Computed values

transition-state theory on RPBE with r2SCAN+rVV10's prefactor predicts that a single Co adatom at an A step (with a square microfacet) of Cu(111) (remark: the same calculation in r2SCAN+rVV10 missed its lab check on barriers; the prefactor is assumed, and may be tenfold off) has a frequency per pathway of exchange descent at the step edge at 25 °C of 1.4e+07 s⁻¹, a frequency per pathway of exchange descent at the step edge at 100 °C of 1.4e+08 s⁻¹, a frequency per pathway of exchange descent at the step edge at 250 °C of 2.1e+09 s⁻¹ and a frequency per pathway of exchange descent at the step edge at 400 °C of 9.2e+09 s⁻¹.